Mn2TiB6 in No. 166 by r2SCAN+rVV10 (remark: doubtful) => energy of mixing from MnB2 and TiB2 in the P6/mmm structure 20.26 meV/atom